The (10-10) surface of KZr2O2N (P63mc) was studied in DFT-r2SCAN, where its workfunction equals 2.9 eV.
The (101) surface of YTaC2 (Pnma) was studied in DFT-r2SCAN, where its workfunction equals 2.6 eV.
The (031) surface of WMoPt4 (Pmmm) was studied in DFT-r2SCAN, where its workfunction equals 5.1 eV.
Within r²SCAN+rVV10, Ge3Ni4Si(102) (P21/m) (spin polarization neglected) is found to have a workfunction of 5.0 eV.
Ga9Pt2Tm3(123) (Immm) was studied in DFT-r2SCAN, where its workfunction equals 4.2 eV.
Within DFT-r2SCAN, HfN3Ti2(001) (Immm) is found to have a workfunction of 2.5 eV.
Within DFT-r2SCAN, Ni3Sc(100) (P41212) is found to have a workfunction of 4.1 eV.
Within DFT-r2SCAN, the (110) surface of rutile NbO2 (P42/mnm) is found to have a workfunction of 3.9 eV.